Simulation summary

## CNTi2 [No. 123]
DFT-PBEsol results
remark: without LO-TO splitting
maximum zone-center phonon frequency (no LO-TO splitting): 614 cm⁻¹